Computed values

Crystal; Symmetry; System; Functional; Remark; Result
Zr2N2O; I4/mmm; at 1.5 GPa; HSE06@PBE; -; calculated Eg 2.95 eV
Ru2CrLi; Fm-3m; -0.5% biaxial strain in the (001) plane; PBE; without LO-TO splitting; highest optical phonon frequency at Γ 503 1/cm
TlNaI2; P4/mmm; -; PBE; -; formation energy per atom -0.97 eV/atom
Ni10GdSi2; Immm; -; PBE+U; -; formation energy per atom -0.38 eV/atom
ZnCu6Ge; P-6m2; -1.6% biaxial strain in the (0001) plane; PET-OMAD-S (machine-learned potential); -; "strain-induced change in total energy 4.562 meV per atom; mean in-plane normal stress in the tension-positive convention -3.966 GPa"
AlFeLa2O6; I4/m; -1.5% biaxial strain in the (110) plane; MACE-MPA-0 (machine-learned potential); -; "strain-induced change in total energy 4.776 meV per atom; mean in-plane normal stress in the tension-positive convention -4.384 GPa"
NiCo8Fe2Mn; Cmm2; -; PBE; -; longest Mn bond length in the first coordination shell 2.574 Å
ilmenite-type MnSnO3; -; -; PBEsol; -; formation energy per atom -1.58 eV/atom
ZrHfCN; Pmm2; -; r2SCAN; -; calculated Eg 0.00 eV
ordered NiGe0.25Si0.75; R3; +1% biaxial strain in the (0001) plane, other dimensions held; PBE; -; density of states N(E) averaged over approximately EF ± 0.2 eV 0.348 states/eV per atom
HfSiC2; P3m1; -; LAK; doubtful: it includes the strain energy of another functional's geometry; formation energy per atom -0.19 eV/atom
W2SiC; P4/mmm; -; PBE; -; "density of states N(E) averaged over approximately EF ± 0.2 eV 0.592 states/eV per atom; average vF 5.076 10⁵ m/s; VRH shear modulus G 76.40 GPa; VRH-averaged elastic modulus E 207.6 GPa; elastic tensor component C11 339.8 GPa; elastic tensor component C12 276.1 GPa"